At the ωB97M-V/SMD//B3LYP-D4 with 12 explicit outer waters level, the aqueous ligand substitution [RhCl5(H2O)]²⁻ + Cl⁻ → [RhCl6]³⁻ + H2O (remark: this method missed its lab check; the method's mean absolute error on like measurements is 1.8 log units) shows a log10 of the binding constant at 25 °C of -5.0 and a standard Gibbs energy of reaction at 25 °C of 28.4 kJ/mol.